Simulation summary

Task: estimate the r2SCAN+rVV10 result for a surface O atom (bonded to 2 Al, and to Ga of the adsorbate; level with the adsorbate-free surface's top heavy atom; one of 2 alike) beside the adsorbed product of the step O-H* + O-GaEt2* → (O)2GaEt* + C2H6 (earlier: GaEt3 binds at O-H and loses Et as C2H6) on hydroxylated α-Al₂O₃(0001) surface with 15.3 bridging OH groups per nm² (coverage 0.73 × 10¹⁴ cm⁻²) (remark: the product may have lower forms).
Answer: minimum bond distance r_min(O–Al) 1.76 Å, O-Al bond length (max) 1.86 Å and O–Ga bond length to the adsorbate 1.79 Å